Computed values

alpha-PbCsI3, P = 0.5 GPa by DFT-LDA (remark: without LO-TO splitting) → highest phonon wavenumber at q = 0 (without LO–TO splitting) 111 1/cm
Al4PAs3 in Amm2, under biaxial strain of -1.6% in the (001) plane by GGA-PBE → volume per atom 22.4 Å³/atom
Ge2Zn2SeTe3 in P4/mmm by GGA-PBE → E_form -0.15 eV per atom
Mn3MoSr4O12 in P4/mmm by r²SCAN → maximum local spin moment 3.710 Bohr magnetons
Al2TeSe in R3m by PBE+D3(BJ) → single-crystal elastic constant C13 9.91 GPa, single-crystal elastic constant C33 34.04 GPa, single-crystal elastic constant C44 9.93 GPa, ν_H 0.238
Sn2CSe6 in C222, P = 3 GPa by GGA-PBEsol → calculated band-gap energy 0.00 eV
Ba6GeN2Te in P-6m2 by GGA-PBEsol (remark: doubtful: the gap is so narrow that the bands may be crossed or inverted) → calculated band-gap energy 0.14 eV
AlPN2 in C2/m by SevenNet-0 (machine-learned potential) (remark: doubtful: it includes the strain energy of another functional's geometry) → E_form -0.49 eV per atom
HfTe5, sheet, +3% biaxial strain in its plane by r²SCAN → mean nearest-neighbor separation 2.900 Å, z_max − z_min of the atomic positions 5.347 Å, smallest first-neighbour distance of hafnium 2.984 Å, longest Hf bond length in the first coordination shell 3.027 Å
YScGaN3 in I4mm by GGA-PBEsol → volume per atom 12.0 Å³/atom
SnSi4C5 in P3m1 by GFN1-xTB (tight binding) → single-crystal elastic constant C13 82.60 GPa, single-crystal elastic constant C33 419.6 GPa, single-crystal elastic constant C44 93.28 GPa
B2 NiSi in Pm-3m by GGA-PBE → density of states within about 0.2 eV of the Fermi energy 0.317 states/eV per atom, average Fermi velocity 6.945 10⁵ m/s
defect chalcopyrite Al2CdTe4, -1% [100] uniaxial strain by GGA-PBE → c 11.99 Å, density ρ 4.788 g/cm^3, mean nearest-neighbor separation 2.689 Å, smallest first-neighbour distance of cadmium 2.870 Å, longest Cd bond length in the first coordination shell 2.870 Å, mean ε_trans 0.293 % [experiment: unstrained Al2CdTe4 (defect chalcopyrite, I-4): a = 6.011, c = 12.21 Å (298 K, structure assignment uncertain), density 5.1 g/cm³ (structure uncertain)]
Li2PbNBi in P4mm by vdW-DF-cx → volume per atom 19.2 Å³/atom
In5Sb2As3 in C2 by PET-OMat-S+D3(BJ) (machine-learned potential) → shear modulus (VRH average) 22.17 GPa, VRH Young's modulus 57.73 GPa, ν_H 0.302, estimated Vickers hardness (empirical correlation) 3.348 GPa, longitudinal sound velocity v_l (polycrystalline) 3.742 km s⁻¹, isotropic aggregate V_S 1.994 km s⁻¹
Cu6AgCo in P4/mmm by SevenNet-0 (machine-learned potential) → lowest zone-center optical phonon frequency (negative if imaginary) 92.97 1/cm